Computed values

W substituting for Si at the Σ11 (113)[1-10] symmetric tilt grain boundary in fluorite CoSi2, 2.13 solute atoms per nm² by r2SCAN => minimum W-Co internuclear distance 2.33 Å, minimum W-Si internuclear distance 2.59 Å, grain boundary expansion relative to the clean boundary, measured along the boundary normal 0.04 Å